Computed values

crystal, system, method, remark, distance from Ni to its nearest neighbor [Å]
an extra Ni atom in organosilicate glass (SiCOH) with one methyl group to each Si, "charge +2, mean over cells' lowest sites", DFT-r2SCAN, this method missed its lab check; the glass is a bond-switching model, 1.99